Simulation summary

Compound; System; Functional; Remark; Result
amorphous In-Zn oxide (In:Zn = 1:5); O atom (bonded to 4 Zn at 1.93 to 1.99 Å), defect-free, quenched sample 6; HSE06 on r2SCAN geometries; "such values missed their lab check; a learned potential made the glass"; ¹⁷O C_Q 3.70 MHz
amorphous InGaO_x (In/Ga = 3/1); "O atom (bonded to 2 In and 1 Ga; 3.26 Å from the defect) (the higher in coupling of 2 such) at two interstitial H from a split H2 (charge 0; as one H on metal and a hydroxyl; the metals nearest to either H are In at 1.9 Å, In at 2.4 Å, Ga at 2.4 Å, In at 2.5 Å and In at 2.9 Å)"; LAK on r2SCAN geometries; "such values missed their lab check; a learned potential made the glass"; ¹⁷O C_Q 5.10 MHz
amorphous InGaO_x (In/Ga = 2/1); "O atom (bonded to 1 In and 2 Ga; 3.25 Å from the defect) at interstitial H (charge +1; as a hydroxyl; nearest metals Ga at 2.4 Å, In at 2.6 Å, Ga at 2.7 Å, In at 2.7 Å and Ga at 2.8 Å)"; LAK on r2SCAN geometries; "such values missed their lab check; a learned potential made the glass"; ¹⁷O C_Q 4.96 MHz
amorphous InZnO_x (In/Zn = 1/2); "O atom (bonded to 1 In and 3 Zn; 2.73 Å from the defect) at an O vacancy holding one H (charge +1; as H on metal; the missing O was bonded to 1 In and 3 Zn; nearest metals Zn at 1.7 Å, Zn at 2.0 Å, Zn at 2.3 Å, In at 2.8 Å and In at 3.1 Å)"; LAK on r2SCAN geometries; "such values missed their lab check; a learned potential made the glass; includes a lasting rearrangement of the glass; the sign means little, as η is near 1"; ¹⁷O C_Q -2.34 MHz
amorphous In-Zn oxide (In:Zn = 2:1); "O atom (bonded to 3 In and 1 Zn; 1.74 Å from the defect) at two interstitial H from a split H2 (charge 0; as one H on metal and a hydroxyl; the metals nearest to either H are Zn at 1.6 Å, Zn at 1.7 Å, In at 2.6 Å, Zn at 2.6 Å and In at 2.6 Å)"; LAK on r2SCAN geometries; "such values missed their lab check; a learned potential made the glass"; ¹⁷O C_Q 2.57 MHz
amorphous InGaO_x (In/Ga = 1/1); "O atom (bonded to 3 In and 1 Ga; 2.83 Å from the defect) at an O vacancy with one H 2.1 Å away (charge -1; as H on metal; the missing O was bonded to 3 Ga; the metals nearest to the vacant site are Ga at 1.7 Å, In at 1.7 Å, Ga at 2.7 Å, Ga at 3.3 Å and Ga at 3.4 Å)"; HSE06 on r2SCAN geometries; "such values missed their lab check; a learned potential made the glass; metals trap two of the electrons, and in HSE06 such forms are almost never as stable as charge +1; includes a lasting rearrangement of the glass"; ¹⁷O C_Q -2.64 MHz
a-InGaZnO (In:Ga:Zn = 1:1:4); O atom (bonded to 2 In and 2 Zn at 1.91 to 2.18 Å), defect-free quenched configuration #5; r2SCAN; "such values missed their lab check; a learned potential made the glass; the sign means little, as η is near 1"; "¹⁷O C_Q 2.22 MHz; electric field gradient asymmetry parameter 0.98"
amorphous InGaO_x (In/Ga = 1/5); "O atom (neighbours Ga at 1.96 Å (which has 4 O), Ga at 1.97 Å (4 O), In at 2.18 Å (5 O), In at 2.38 Å (6 O); 2.25 Å from the defect) at an O vacancy (charge +2; the missing O was bonded to 1 In and 2 Ga; nearest metals Ga at 2.1 Å, In at 2.3 Å, Ga at 3.1 Å, Ga at 3.5 Å and In at 3.6 Å)"; r2SCAN; "such values missed their lab check; a learned potential made the glass"; "¹⁷O C_Q 3.65 MHz; electric field gradient asymmetry parameter 0.67"
amorphous InGaO_x (In/Ga = 1/2); "O atom (bonded to 3 Ga; to 4 Ga without the defect; 1.59 Å from the defect) at an O vacancy (charge 0; the missing O was bonded to 1 In and 2 Ga; nearest metals Ga at 1.7 Å, In at 1.8 Å, Ga at 2.4 Å, Ga at 3.4 Å and Ga at 3.4 Å)"; HSE06 on r2SCAN geometries; "such values missed their lab check; a learned potential made the glass; it may ionize in a larger cell"; ¹⁷O C_Q 5.72 MHz
a-InGaZnO (In:Ga:Zn = 3:1:1); O atom (bonded to 2 In and 1 Ga at 1.85 to 2.21 Å), defect-free quenched configuration #7; r2SCAN; "such values missed their lab check; a learned potential made the glass"; "¹⁷O C_Q 4.23 MHz; electric field gradient asymmetry parameter 0.67"
amorphous In-Ga-Zn oxide (In:Ga:Zn = 1:4:1); "O atom (bonded to 1 In and 2 Ga; 3.84 Å from the defect) at interstitial H (charge -1; as H on metal; nearest metals In at 1.8 Å, Ga at 2.2 Å, Ga at 2.5 Å, Ga at 2.7 Å and In at 2.8 Å)"; HSE06 on r2SCAN geometries; "such values missed their lab check; a learned potential made the glass; usually not the lowest form at this charge; includes a lasting rearrangement of the glass"; ¹⁷O C_Q 4.27 MHz
amorphous GaZnO_x (Ga/Zn = 1/1); "O atom (bonded to 1 Ga and 2 Zn; 3.12 Å from the defect) at an O vacancy (charge 0; the missing O was bonded to 1 Ga and 2 Zn; nearest metals Ga at 1.5 Å, Zn at 1.6 Å, Zn at 1.7 Å, Zn at 3.5 Å and Zn at 3.6 Å)"; r2SCAN; "such values missed their lab check; a learned potential made the glass"; "¹⁷O C_Q 4.17 MHz; electric field gradient asymmetry parameter 0.67"
amorphous InZnO_x (In/Zn = 1/1); "O atom (bonded to 3 In and 1 Zn; 3.87 Å from the defect) at an O vacancy with one H 2.0 Å away (charge -1; as H on metal; the missing O was bonded to 1 In and 3 Zn; the metals nearest to the vacant site are In at 1.6 Å, Zn at 1.9 Å, Zn at 2.1 Å, Zn at 2.6 Å and Zn at 3.3 Å)"; LAK on r2SCAN geometries; "such values missed their lab check; a learned potential made the glass; it may ionize in a larger cell; metals trap two of the electrons, and in HSE06 such forms are almost never as stable as charge +1"; ¹⁷O C_Q -2.35 MHz
a-InGaZnO (In:Ga:Zn = 1:3:6); "O atom (bonded to 2 Ga and 1 Zn; 2.75 Å from the defect) at an O vacancy holding one H (charge -1; as H on metal; the missing O was bonded to 1 Ga and 3 Zn; nearest metals Zn at 1.5 Å, Ga at 1.7 Å, Zn at 2.0 Å, Zn at 2.3 Å and Ga at 3.4 Å)"; HSE06 on r2SCAN geometries; "such values missed their lab check; a learned potential made the glass; metals trap two of the electrons, and in HSE06 such forms are almost never as stable as charge +1"; ¹⁷O C_Q 5.99 MHz
Ga₂O₃ in the amorphous state; "O atom (bonded to 3 Ga; 3.81 Å from the defect) at interstitial H (charge -1; as a hydroxyl; nearest metals Ga at 2.5 Å, Ga at 2.5 Å, Ga at 2.7 Å, Ga at 2.9 Å and Ga at 3.1 Å)"; r2SCAN; "such values missed their lab check; a learned potential made the glass; metals trap two of the electrons"; "¹⁷O C_Q 5.69 MHz; electric field gradient asymmetry parameter 0.63"
amorphous InGaZnO4; "O atom (bonded to 3 In and 1 Zn; 2.70 Å from the defect) at an O vacancy holding one H (charge -1; as H on metal; the missing O was bonded to 2 Ga and 1 Zn; nearest metals Ga at 1.5 Å, Ga at 1.5 Å, Zn at 2.0 Å, Zn at 3.8 Å and In at 3.8 Å)"; r2SCAN; "such values missed their lab check; a learned potential made the glass; metals trap two of the electrons, and in HSE06 such forms are almost never as stable as charge +1"; "¹⁷O C_Q -2.36 MHz; electric field gradient asymmetry parameter 0.08"